Calculated properties

* Al3PAs2 in Cmc21, -1.5% uniaxial strain along [010]: RPBE hole mass (harmonic mean over directions) 0.356 m_e
* YInTe2Cl2, sheet: PBE hole mass (harmonic mean over directions) 0.727 m_e
* Ga2PAs in P-4m2, +0.5% biaxial strain in the (100) plane: PBEsol hole mass (harmonic mean over directions) 0.138 m_e, energy relative to the unstrained cell 0.553 meV/atom, mean in-plane stress, positive in tension 0.830 GPa
* ZrSi2N4 in Pm, no. 6, -1.2% uniaxial strain along [010]: r2SCAN (remark: doubtful) hole mass (harmonic mean over directions) 1.476 m_e
* SnGeSi2O8 in P3, at 4 GPa: PBEsol+D3(BJ) (remark: doubtful) hole mass (harmonic mean over directions) 1.966 m_e
* In5Al2PAs6 in Imm2: PBE hole mass (harmonic mean over directions) 0.070 m_e
* Na2O (sodium oxide) in Fm-3m, no. 225, +4.5% shear strain between [001] and [110]: PBEsol (remark: doubtful) hole mass (harmonic mean over directions) 1.298 m_e
* ordered AlAs0.75Sb0.25 in Cm, no. 8, +1% biaxial strain in the (010) plane: PBEsol+D3 hole mass (harmonic mean over directions) 0.198 m_e
* ordered MoS0.25Se1.75 in P3m1, no. 156, +1% biaxial strain in the (0001) plane: PBE hole mass (harmonic mean over directions) 0.975 m_e
* ordered GeSe0.5Te0.5, sheet: r2SCAN+rVV10 hole mass (harmonic mean over directions) 0.141 m_e
* CdMnSeTe in R3m, no. 160, +2% uniaxial strain along [0001], other dimensions held: PBEsol (remark: not the ground state) hole mass (harmonic mean over directions) 0.109 m_e, largest spin moment on one atom 4.263 μB, energy relative to the unstrained cell 2.261 meV/atom, uniaxial stress, positive in tension 1.341 GPa
* CdSnO2 in P4/nmm, no. 129, at 1.5 GPa: LDA hole mass (harmonic mean over directions) 0.840 m_e